DFT results

formula	space group	system	method	remark	result
BaTiS4	C2/c	-	GLLB-SC	doubtful	hole effective mass (harmonic mean over directions) 1.250 mₑ
Cl2Ti	Fmm2, orthorhombic	+1% biaxial strain in the (010) plane, other dimensions held	r²SCAN+D3(BJ)	-	hole effective mass (harmonic mean over directions) 1.305 mₑ; strain-induced change in total energy 2.139 meV atom⁻¹; average in-plane stress (tensile positive) 1.746 GPa